Simulation summary

melt-quenched amorphous InGaZnO4 (quench rate 3 K/ps), O atom (bonded to 1 Ga and 3 Zn at 1.85 to 2.12 Å), pristine, quenched model 7 by HSE06 on r2SCAN geometries (remark: such values missed their lab check; a learned potential made the glass) => ¹⁷O quadrupolar coupling constant C_Q 1.54 MHz
In-Ga-Zn oxide (amorphous, 2:1:1 metal atomic ratio), O atom (bonded to 2 In and 2 Zn at 2.03 to 2.25 Å), pristine, quenched model 4 by HSE06 on r2SCAN geometries (remark: such values missed their lab check; a learned potential made the glass) => ¹⁷O quadrupolar coupling constant C_Q 3.20 MHz